Computed values

DFT (r2SCAN) gives calcium lead sulfide (CaPb4S5) (I4/m) an average electron effective mass of 0.27 m_e.

DFT (PBEsol) predicts that LaSi2NbO8 (I-4m2) (remark: doubtful: two programs disagree under PBEsol) has an average electron effective mass of 3.26 m_e.

DFT (PBEsol) predicts that TiHfGe2C4 (P3m1) (remark: doubtful) has an average electron effective mass of 0.48 m_e.

r2SCAN+D3(BJ) gives Ga2Ag2Mg2SeS5 (P1) an average electron effective mass of 0.21 m_e.

r2SCAN+D4+SOC gives Mg2Zn2STe3 (Pmm2) an average electron effective mass of 0.20 m_e.

DFT (r2SCAN) predicts that Ga4Se7S (P1) has an average electron effective mass of 0.26 m_e.

rev-vdW-DF2 predicts that gold gallium selenide (AuGaSe2) (P1) (remark: doubtful) has an average electron effective mass of 0.38 m_e.

DFT (r2SCAN) predicts that ZnScAlSe3Te (P1) has an average electron effective mass of 0.56 m_e.

SCAN gives calcium niobium nitride (Ca3NbN3) (Cmcm) (remark: doubtful) an average electron effective mass of 0.79 m_e.

DFT (PBEsol) predicts that CuCa2O2I (R-3m) has an average electron effective mass of 0.95 m_e.

DFT (LDA) gives calcium thallium iodide (CaTl2I4) (C2/m) an average electron effective mass of 0.44 m_e.

hybrid DFT (HSE06) gives Al3Ga3P4As2 (P3m1) an average electron effective mass of 0.34 m_e.

DFT (LDA) predicts that Tl3IBr2 (Immm) (remark: doubtful) has an average electron effective mass of 0.26 m_e.

DFT (r2SCAN) predicts that SrAs2Se4 (P1) has an average electron effective mass of 0.34 m_e.

DFT (r2SCAN) predicts that CaRb2I3Cl (Immm) has an average electron effective mass of 0.36 m_e.

HISS predicts that copper mercury indium selenide (CuHg2InSe4) (Cm) has an average electron effective mass of 0.07 m_e.